Simulation summary

[r²SCAN+U] KV4(P4O13)(PO4)(P2O7) (P-1): electron occupation of the 3p subshell per potassium atom = 6.0, barycentre of the filled part of the K 3p band referenced to the valence band edge Ev = -12.80 eV, electron occupation of the 3d subshell per vanadium atom = 3.0, barycentre of the filled part of the V 3d band referenced to the valence band edge Ev = -2.30 eV, electron occupation of the 3p subshell per phosphorus atom = 1.1, barycentre of the filled part of the P 3p band referenced to the valence band edge Ev = -6.98 eV
[r²SCAN] PrCoGe (P4/nmm): electron occupation of the 4p subshell per germanium atom = 3.1, mean energy of the filled germanium 4p states measured from the Fermi level = -2.70 eV
[r²SCAN] CuSnSbO6 (P42nm): electron occupation of the 5s subshell per antimony atom = 0.7, barycentre of the filled part of the Sb 5s band referenced to the valence band edge Ev = -8.34 eV, electron occupation of the 5p subshell per antimony atom = 1.0, barycentre of the filled part of the Sb 5p band referenced to the valence band edge Ev = -4.81 eV, electron occupation of the 2p subshell per oxygen atom = 5.0, barycentre of the filled part of the O 2p band referenced to the valence band edge Ev = -2.74 eV
[r²SCAN] VMn2NiP2 (Pmc21): electron occupation of the 3d subshell per vanadium atom = 4.1, mean energy of the filled vanadium 3d states measured from the Fermi level = -2.12 eV, electron occupation of the 3d subshell per manganese atom = 5.8, mean energy of the filled manganese 3d states measured from the Fermi level = -2.72 eV, electron occupation of the 3d subshell per nickel atom = 8.8, mean energy of the filled nickel 3d states measured from the Fermi level = -2.78 eV
[r²SCAN] Mg2TaPd3Sb3 (Cc): electron occupation of the 5p subshell per antimony atom = 4.0, barycentre of the filled part of the Sb 5p band referenced to the valence band edge Ev = -3.65 eV
[r²SCAN] Rb(H2SO4)(HSO4) (P2_1/c): electron occupation of the 2p subshell per oxygen atom = 4.9, barycentre of the filled part of the O 2p band referenced to the valence band edge Ev = -2.85 eV
[r²SCAN] RbMgSn (C2/m): electron occupation of the 4p subshell per rubidium atom = 6.0, barycentre of the filled part of the Rb 4p band referenced to the valence band edge Ev = -12.83 eV, electron occupation of the 5s subshell per tin atom = 1.7, barycentre of the filled part of the Sn 5s band referenced to the valence band edge Ev = -6.91 eV, electron occupation of the 5p subshell per tin atom = 3.9, barycentre of the filled part of the Sn 5p band referenced to the valence band edge Ev = -1.53 eV
[r²SCAN] Y3RhAl3Sn2 (P-62m): electron occupation of the 4d subshell per yttrium atom = 2.1, mean energy of the filled yttrium 4d states measured from the Fermi level = -2.50 eV, electron occupation of the 4d subshell per rhodium atom = 8.4, mean energy of the filled rhodium 4d states measured from the Fermi level = -2.95 eV, electron occupation of the 3p subshell per aluminum atom = 2.2, mean energy of the filled aluminum 3p states measured from the Fermi level = -3.41 eV
[r²SCAN] BaAuInSn2 (I4mm): electron occupation of the 5p subshell per indium atom = 2.4, mean energy of the filled indium 5p states measured from the Fermi level = -3.09 eV, electron occupation of the 5s subshell per tin atom = 1.6, mean energy of the filled tin 5s states measured from the Fermi level = -7.10 eV, electron occupation of the 5p subshell per tin atom = 2.9, mean energy of the filled tin 5p states measured from the Fermi level = -2.88 eV
[r²SCAN] Ra2CeIrO6 (Fm-3m): electron occupation of the 5d subshell per cerium atom = 1.7, mean energy of the filled cerium 5d states measured from the Fermi level = -4.25 eV, electron occupation of the 4f subshell per cerium atom = 1.0, mean energy of the filled cerium 4f states measured from the Fermi level = -2.32 eV, electron occupation of the 5d subshell per iridium atom = 6.6, mean energy of the filled iridium 5d states measured from the Fermi level = -3.50 eV
[r²SCAN] PdSnSe (P2_13): electron occupation of the 4p subshell per selenium atom = 4.5, mean energy of the filled selenium 4p states measured from the Fermi level = -3.29 eV
[r²SCAN] CaPd4Zn2Al (R-3m): electron occupation of the 4d subshell per palladium atom = 9.5, mean energy of the filled palladium 4d states measured from the Fermi level = -3.32 eV, electron occupation of the 3d subshell per zinc atom = 10, mean energy of the filled zinc 3d states measured from the Fermi level = -7.34 eV, electron occupation of the 3p subshell per aluminum atom = 2.4, mean energy of the filled aluminum 3p states measured from the Fermi level = -3.98 eV